{"formula": "HfTiPd2", "sg": "P4/mmm", "xc": "r²SCAN", "Im ε_inter at ħω = 0.5 eV": 95, "Im ε_inter at ħω = 0.75 eV": 57, "Im ε_inter at ħω = 1 eV": 34, "Im ε_inter at ħω = 1.25 eV": 28, "Im ε_inter at ħω = 1.5 eV": 24, "Im ε_inter at ħω = 2 eV": 13}
{"formula": "orthorhombic Pt3Co3V2", "sg": "Pmmm, orthorhombic", "xc": "r²SCAN", "abs(m_spin) on V (SOC) [μB]": 1.67, "net μ_spin (SOC) [μB per formula unit]": 0.85}
{"formula": "rhombohedral PuThCl6", "sg": "R-3, rhombohedral", "xc": "r2SCAN+rVV10", "ΔE_hull [meV atom⁻¹]": 103, "cohesive energy Ec [eV atom⁻¹]": 4.65, "mass density [g/cc]": 4.68, "ΔEf with SOC [eV atom⁻¹]": -2.366}
{"formula": "La2PtSi", "sg": "P21/m", "xc": "r²SCAN", "D(EF) with spin-orbit interaction [per eV per atom]": 0.50, "cohesive energy with SOC [eV atom⁻¹]": 5.37}
{"formula": "orthorhombic GaMgBO4", "sg": "Cmcm, orthorhombic", "xc": "r²SCAN", "formation enthalpy [eV atom⁻¹]": -2.48}
{"formula": "tetragonal Ga2Ni2Mg", "sg": "P4/mbm, tetragonal", "xc": "r²SCAN", "density of states at the Fermi level [per eV per atom]": 0.29}
{"formula": "Au8In3Ga2", "sg": "C2/m", "xc": "r²SCAN", "⟨q_Bader⟩(Au) [e]": -0.47, "⟨q_Bader⟩(In) [e]": 0.77, "⟨q_Bader⟩(Ga) [e]": 0.73}
{"formula": "tetragonal Sn3ZnLa12", "sg": "P4/mmm, tetragonal", "xc": "r²SCAN", "stiffness coefficient c11 [GPa]": 63.0, "stiffness coefficient c12 [GPa]": 30.8, "stiffness coefficient c13 [GPa]": 30.2, "stiffness coefficient c33 [GPa]": 58.9, "stiffness coefficient c44 [GPa]": 24.2, "stiffness coefficient c66 [GPa]": 26.8}
{"formula": "La6IrSe5", "sg": "C2/m", "xc": "r2SCAN+rVV10", "Ir magnetic moment [μB]": -0.05}
{"formula": "Cs4AgAuSb2", "sg": "C2/m", "xc": "r2SCAN+rVV10", "valence-band separation Ev1 − Ev2 [eV]": 0.28}
{"formula": "tetragonal Al3Au4Y", "sg": "P4/mmm, tetragonal", "xc": "r²SCAN", "D(EF) with spin-orbit interaction [per eV per atom]": 0.47}
{"formula": "monoclinic Sn4SeS5", "sg": "C2/m, monoclinic", "xc": "r2SCAN+rVV10", "⟨q_Bader⟩(Sn) [e]": 1.31, "⟨q_Bader⟩(Se) [e]": -0.85, "⟨q_Bader⟩(S) [e]": -0.88}